Formula  System  Theory  Remark  Donor ionization energy (+1/0) [eV]  (0/-1) level's depth below the conduction band minimum [eV]  (+1/0) level relative to the valence band maximum [eV]  Acceptor ionization energy (0/-1) [eV]
N on O's site in amorphous InGaZnO4 (cooled at 270 K/ps)  at an O site originally bonded to Ga at 1.84 Å, Zn at 2.05 Å, In at 2.14 Å, Zn at 2.18 Å  HSE06  a learned potential made the glass; not checked against measurements, and a related check on crystals missed; a single hole may be bound too weakly; one site in one model  1.35  1.14  1.02  1.23